Computed values

Within N12, Cd$_{2}$Zn$_{3}$S$_{2}$Te$_{3}$ (R3m, rhombohedral) is found to have a ΔH$_{f}$ of -0.43 eV atom⁻¹.
CuAg$_{2}$Al (I4/mmm, tetragonal) was studied in PET-MAD-S 1.6 (machine-learned potential), where its ΔH$_{f}$ equals -0.01 eV atom⁻¹.
Lu4Te5S (Pm) was studied in GGA-PBEsol, where its ΔH$_{f}$ equals -1.38 eV atom⁻¹.
ScZrRu2 (Fm-3m) was studied in GGA-PBEsol, where its ΔH$_{f}$ equals -0.62 eV atom⁻¹.
Within r²SCAN, Mg$_{7}$S$_{2}$Se$_{2}$Te$_{3}$ (C2/m, monoclinic) is found to have a ΔH$_{f}$ of -1.27 eV atom⁻¹.
Within rev-vdW-DF2, BaCa3Ge8 (R32) (remark: doubtful: it includes the strain energy of another functional's geometry) is found to have a ΔH$_{f}$ of -0.43 eV atom⁻¹.
Ti$_{2}$SiGe (Pmmm, orthorhombic) was studied in PET-OMAD-S (machine-learned potential), where its ΔH$_{f}$ equals -0.57 eV atom⁻¹.
Within HSE, NaAgTe (P4/nmm, tetragonal) is found to have a ΔH$_{f}$ of -0.67 eV atom⁻¹.